| compound | system | functional | remark | effective coordination number of Be | mean bond length of Be [Å] | effective coordination number of Hf | mean bond length of Hf [Å] | effective coordination number of O | mean bond length of O [Å] |
|---|---|---|---|---|---|---|---|---|---|
| Be-doped tetragonal (P42/nmc) HfO$_{2}$ with Be on 3.12% of cation sites and compensating vacancies on 1.56% of O sites | stress-free, one quasi-random Hf31BeO63 cell | r2SCAN+rVV10 | the tetragonal cell is distorted, and is tetragonal only on average | 3.8 | 1.660 | 6.5 | 2.127 | 3.2 | 2.103 |